crystal  space group  system  theory  result
NbTaCSi  R3m  at 10 GPa  DFT (PBEsol)  density of states N(E) averaged over approximately E_F ± 0.2 eV 0.656 states/eV per atom; average electron speed at the Fermi level 5.169 10⁵ m/s
BiHf2LiO6  I-42m, tetragonal  at p = 8 GPa  DFT (PBEsol)  cell length a 5.497 Å; lattice parameter c 8.080 Å; crystal density 9.097 g/cm^3; mean nearest-neighbour distance 2.107 Å; shortest Bi–neighbor distance in the first coordination shell 2.382 Å; longest Bi–neighbour distance in the first coordination sphere 2.382 Å